r2SCAN ΔSCF on r2SCAN+rVV10 geometries gives a surface Mo atom (bonded to 10 Mo, and to F of the adsorbate; level with the adsorbate-free surface's top heavy atom; one of 5 alike) beside reacted SF4 (split into S (on Mo) and 4 × F (on Mo)) on clean Mo(110) surface (adsorbed at an areal density of 0.89/nm²) (remark: its lab check passed, but had no case like this; other products may be lower) a core-level Mo 3d5/2 binding energy (from the Fermi level, calibrated to one measured line) of 227.81 eV, a core-level Mo 3d5/2 binding-energy shift (relative to the substrate's own line) of -0.08 eV, an initial-state part of the Mo 3d5/2 shift (relative to the substrate's own line) of 0.02 eV and a final-state (screening) part of the Mo 3d5/2 shift (relative to the substrate's own line) of -0.10 eV.